Simulation summary

| crystal | symmetry | theory | result |
|---|---|---|---|
| CaAs2 | Cmcm | r²SCAN | partial DOS of Ca 3d states at EF per eV and Ca atom 0.086; partial DOS of As 4s states at EF per eV and As atom 0.017; partial DOS of As 4p states at EF per eV and As atom 0.21 |
| Y2ZrRhPt2Zn3 | Amm2 | r²SCAN | partial DOS of Y 4d states at EF per eV and Y atom 0.79; partial DOS of Zr 4d states at EF per eV and Zr atom 1.18; partial DOS of Rh 4d states at EF per eV and Rh atom 0.39; partial DOS of Pt 5d states at EF per eV and Pt atom 0.16; partial DOS of Zn 3d states at EF per eV and Zn atom 0.008 |
| TiTaZn | Cmme | r²SCAN | partial DOS of Ti 3d states at EF per eV and Ti atom 1.02; partial DOS of Ta 5d states at EF per eV and Ta atom 0.88; partial DOS of Zn 3d states at EF per eV and Zn atom 0.009 |
| Y6P2Te3Se | C2/m | r²SCAN+rVV10 | partial DOS of Y 4d states at EF per eV and Y atom 0.53; partial DOS of P 3p states at EF per eV and P atom 0.059; partial DOS of Te 5s states at EF per eV and Te atom 0.005; partial DOS of Te 5p states at EF per eV and Te atom 0.072; partial DOS of Se 4p states at EF per eV and Se atom 0.036 |
| SrCu2SiP | I4mm | r²SCAN | partial DOS of Sr 4d states at EF per eV and Sr atom 0.18; partial DOS of Cu 3d states at EF per eV and Cu atom 0.10; partial DOS of Si 3p states at EF per eV and Si atom 0.41; partial DOS of P 3p states at EF per eV and P atom 0.19 |
| La2Sc2As2O | I4/mmm | r²SCAN | partial DOS of La 5d states at EF per eV and La atom 0.89; partial DOS of La 4f states at EF per eV and La atom 0.10; partial DOS of Sc 3d states at EF per eV and Sc atom 1.15; partial DOS of As 4s states at EF per eV and As atom 0.006; partial DOS of As 4p states at EF per eV and As atom 0.084; partial DOS of O 2p states at EF per eV and O atom 0.046 |
| FeRhIr | I4mm | r²SCAN | partial DOS of Fe 3d states at EF per eV and Fe atom 0.58; partial DOS of Rh 4d states at EF per eV and Rh atom 1.04; partial DOS of Ir 5d states at EF per eV and Ir atom 1.07 |
| Ba2RhIrN2 | Pmmm | r²SCAN | partial DOS of Ba 5d states at EF per eV and Ba atom 0.22; partial DOS of Rh 4d states at EF per eV and Rh atom 0.54; partial DOS of Ir 5d states at EF per eV and Ir atom 0.45; partial DOS of N 2p states at EF per eV and N atom 0.26 |
| NbPd12Cu3 | P4/mmm | r²SCAN | partial DOS of Nb 4d states at EF per eV and Nb atom 0.66; partial DOS of Pd 4d states at EF per eV and Pd atom 0.85; partial DOS of Cu 3d states at EF per eV and Cu atom 0.18 |
| Ti6InSn | Amm2 | r²SCAN | partial DOS of Ti 3d states at EF per eV and Ti atom 1.03; partial DOS of In 5s states at EF per eV and In atom 0.010; partial DOS of In 5p states at EF per eV and In atom 0.29; partial DOS of Sn 5s states at EF per eV and Sn atom 0.008; partial DOS of Sn 5p states at EF per eV and Sn atom 0.17 |
| NiPdCuSn | F-43m | r²SCAN | partial DOS of Ni 3d states at EF per eV and Ni atom 0.67; partial DOS of Pd 4d states at EF per eV and Pd atom 0.24; partial DOS of Cu 3d states at EF per eV and Cu atom 0.12; partial DOS of Sn 5s states at EF per eV and Sn atom 0.061; partial DOS of Sn 5p states at EF per eV and Sn atom 0.43 |
| Ti2ON | P4/mmm | r²SCAN | partial DOS of Ti 3d states at EF per eV and Ti atom 0.91; partial DOS of O 2p states at EF per eV and O atom 0.10; partial DOS of N 2p states at EF per eV and N atom 0.12 |